Computed values

Fe3Co2Al3 (space group R3m, no. 160) was studied in r²SCAN, where its average vacancy-set energy equals 0.65 eV. TiTaMo4 (space group Cmmm, no. 65) was studied in r²SCAN, where its average vacancy-set energy equals 3.86 eV. Ti2NbMo2ReRu (space group Pnma, no. 62) was studied in r²SCAN, where its average vacancy-set energy equals 3.01 eV. Zr4CuAl7 (space group R-3m, no. 166) was studied in r²SCAN, where its average vacancy-set energy equals 2.21 eV. ScCu3Al2 (space group Cmmm, no. 65) was studied in r²SCAN, where its average vacancy-set energy equals 1.60 eV. V12Ni8GeSi3 (space group R-3m, no. 166) was studied in r²SCAN, where its average vacancy-set energy equals 2.13 eV. Ta5Nb7 (space group Cmmm, no. 65) was studied in r²SCAN, where its average vacancy-set energy equals 2.71 eV. Within r²SCAN, Y4Ni2GaGe4 (space group C2/m, no. 12) is found to have an average vacancy-set energy of 1.44 eV. BaNiSi (space group P213, no. 198) was studied in r²SCAN, where its average vacancy-set energy equals 2.00 eV. ZrMnSi (space group P-62m) was studied in r²SCAN, where its average vacancy-set energy equals 2.63 eV. Ta3Co2Ni4 (space group I4/mmm, no. 139) was studied in r²SCAN, where its average vacancy-set energy equals 2.14 eV. Hf3OsSi3 (space group Cmcm, no. 63) was studied in r²SCAN, where its average vacancy-set energy equals 2.30 eV. Within r²SCAN, Zr2Mn2FeSi (space group Cmcm, no. 63) is found to have an average vacancy-set energy of 2.74 eV. Within r²SCAN, L12 scandium trialuminide is found to have an average vacancy-set energy of 1.28 eV. NbMnCo2 (space group Fm-3m) was studied in r²SCAN, where its average vacancy-set energy equals 2.11 eV. LiAgZn14 (space group Amm2, no. 38) was studied in r²SCAN, where its average vacancy-set energy equals 0.10 eV.